Computed values

Compound	Space group	Theory	Remark	Energy relative to the P312 order [meV/atom]
NaLiCuF₆	P-31c	r2SCAN	doubtful: it includes the strain energy of another functional's geometry	-0.850
SrIrRhO₆	P-31m	r2SCAN	doubtful: two programs disagree under PBEsol	29.91
IrCoPbO₆	P-31c	vdW-DF-cx	doubtful: it includes the strain energy of another functional's geometry	0.129
SrSbAsO6	P-31c	LDA (VWN)	doubtful: it includes the strain energy of another functional's geometry	-1.548
BaRhBiO₆	P-31m	r2SCAN	doubtful	8.453
FePbTeO₆	P-31c	mBEEF	doubtful: it includes the strain energy of another functional's geometry	-1.023
CsMnOsO₆	P-31m	WC	doubtful: it includes the strain energy of another functional's geometry	98.33
PtZrSnSe₆	P-31c	HSE06	doubtful: it includes the strain energy of another functional's geometry	1.407
BaCuO₆I	P-31m	r2SCAN	doubtful	409.0
BaIrAlO₆	P-31c	N12	-	-0.159
BaVAsO₆	P-31m	LDA+U	doubtful: it includes the strain energy of another functional's geometry	-16.36
CdGeTeO₆	P-31c	B1WC	doubtful: it includes the strain energy of another functional's geometry	-0.281
TlMgSbBr₆	P-31m	WC	doubtful: it includes the strain energy of another functional's geometry	29.25
SrCuTeO6	P-31m	PBEsol+SOC	doubtful: it includes the strain energy of another functional's geometry	231.7